First-principles data

| Crystal | Symmetry | Case | Method | Remark | Result |
|---|---|---|---|---|---|
| ordered Si0.5Sn0.5 | P3m1 | (0001)-plane biaxial strain: -1.5% | r2SCAN | - | calculated minimum direct band gap 0.858 eV |
| Hf2FeCo6 | C2/m | (010)-plane biaxial strain: +2% | PET-OMat-S (machine-learned potential) | - | total energy per atom referenced to zero strain 7.737 meV atom⁻¹; mean in-plane normal stress in the tension-positive convention 4.723 GPa |
| PtFePdNi | P2/m | - | optB88-vdW | - | total magnetic moment per atom 1.1 μB per atom |
| YbAu2 | P6/mmm | - | LAK | - | E_f -0.9 eV per atom |
| Pd8Ni3Pt | P1 | -0.8% uniaxial strain along [100] | HSE06 | - | mean density of states in a window of roughly ±0.4 eV centred on EF 0.396 states/eV per atom; spin polarization P close to the Fermi level -36.95 %; largest single-site spin moment (m_max) 1.467 μB |
| Ni7Sn | P-6m2 | - | LDA | - | cell volume per atom 11 Å³ per atom |
| MgTiHgGa | Pmmm | - | r2SCAN | - | E_f -0.2 eV per atom |
| Sr2PdPtAu2Al4 | Amm2 | lattice parameters set to Ca2PdPtAu2Al4 values | HSE03+SOC | - | mean density of states in a window of roughly ±0.2 eV centred on EF 0.429 states/eV per atom |
| In5GaN3Sb3 | Pmm2 | - | PBEsol | - | mean density of states in a window of roughly ±0.4 eV centred on EF 0.358 states/eV per atom |
| ordered Mg2TeI1.5Br0.5 | Cm | - | PET-OMat-S+D3(BJ) (machine-learned potential) | - | Hill-averaged shear modulus GH 14.77 GPa; polycrystalline Young's modulus (Hill) 36.66 GPa; polycrystalline Poisson's ratio ν (Hill average) 0.241 |
| IrCo3Ni2 | Amm2 | - | HSE12s | doubtful: the cell isn't fully relaxed | calculated band-gap energy 0.0 eV |
| Sr3Ir | P6322 | - | r2SCAN+rVV10 | - | mean density of states in a window of roughly ±0.2 eV centred on EF 0.520 states/eV per atom |
| Fe13Ge3 | Pm-3m | under biaxial strain of +1.5% in the (001) plane, other dimensions fixed | HSE06 | - | mean density of states in a window of roughly ±0.4 eV centred on EF 0.328 states/eV per atom; spin polarization P close to the Fermi level -28.03 %; largest single-site spin moment (m_max) 3.061 μB |
| InVF6 | Fm-3m | lattice parameters set to LuVF6 values | r2SCAN | - | mean NN distance 1.983 Å; mean distance between the indium site and the 6 closest atoms 2.104 Å |
| C12H8AgN5S3 | C2 | - | r2SCAN+D3(BJ) | - | mean first-shell distance ⟨R⟩ for the S site 1.683 Å |
| GeSi8C | R3m | - | PET-MAD-S 1.6 (machine-learned potential) | without LO-TO splitting | maximum zone-center phonon frequency (no LO-TO splitting) 754 cm-1 |
| K4Au2PBi | Amm2 | uniaxial [100] strain of +2% | HSE06 | - | calculated minimum direct band gap 1.554 eV; total energy per atom referenced to zero strain 0.774 meV atom⁻¹; σ_uniaxial (tensile > 0) 0.219 GPa |
| Mg4RuZn3 | P4/mmm | - | PET-OMat-S (machine-learned potential) | - | cell volume per atom 17 Å³ per atom |
| Cs2ScAlF4Cl4 | I4/mmm | - | r2SCAN | doubtful | me* 6.65 mₑ |
| ordered Mg0.5Cd0.25Zn0.25Te | Cm | uniaxial [001] strain of -1% | r2SCAN | - | me* 0.17 mₑ |
| MgLa2CrO6 | R-3 | (0001)-plane biaxial strain: +1.6% | LDA | - | mean density of states in a window of roughly ±0.2 eV centred on EF 0.519 states/eV per atom; spin polarization P close to the Fermi level 100 %; largest single-site spin moment (m_max) 1.549 μB; total energy per atom referenced to zero strain 5.997 meV atom⁻¹; mean in-plane normal stress in the tension-positive convention 5.325 GPa |
| Ga3AlNP3 | Amm2 | - | MN12-SX | - | calculated band-gap energy 0.4 eV |
| GdInSe2 | R-3m | - | r2SCAN | - | me* 0.61 mₑ |
| CeRhNiSnSb | P4/nmm | - | PET-OMat-S (machine-learned potential) | - | lowest ω_opt(Γ) (< 0 if imaginary) 55.21 cm-1 |
| C4F6 | R-3m | at 4.5 gigapascals | HSE06+D3 | - | calculated band-gap energy 7.4 eV |
| TaIr3 | I4/mmm | - | HSEsol | - | calculated band-gap energy 0.0 eV |
| RbSrSb | P63/mmc | - | LDA | without LO-TO splitting | maximum zone-center phonon frequency (no LO-TO splitting) 128 cm-1 |
| Mo3PtB4 | Pmmm | - | optB88-vdW | - | mean density of states in a window of roughly ±0.2 eV centred on EF 0.498 states/eV per atom |
| W2Ir3Zn | P4/mmm | - | optB88-vdW | doubtful: it includes the strain energy of another functional's geometry | E_f -0.3 eV per atom |
| ScGaB2O6 | R-3 | - | AK13 | - | calculated minimum direct band gap 5.018 eV |
| SnSeO5 | C2/c | - | HSE06 | - | calculated minimum direct band gap 3.655 eV |
| PbH3F2NOS | P-1 | at 0.5 gigapascals | rVV10 | doubtful | reciprocal of the direction-averaged inverse hole effective mass 3.740 mₑ |